Simulation summary

Hg3Zn3S4Te2 [Cm] | r2SCAN meta-GGA | volume: 25.6 Å³ per atom